strontium chromium germanide (SrCr6Ge6) (Amm2)
functional: r²SCAN
compression modulus: 80 GPa